When an O atom (bonded to 1 In, 1 Ga and 2 Zn; 3.50 Å from the defect) at an O vacancy holding two H (charge +2; as one H on metal and a hydroxyl; the missing O was bonded to 2 In, 1 Ga and 1 Zn; nearest metals Ga at 2.0 Å, In at 2.2 Å, Zn at 2.5 Å, In at 2.5 Å and Zn at 3.2 Å) in amorphous InGaZnO₄ is calculated with r2SCAN (remark: such values missed their lab check; a learned potential made the glass), the ¹⁷O quadrupolar coupling constant C_Q is 1.47 MHz and the asymmetry η_Q of the quadrupole coupling tensor is 0.81.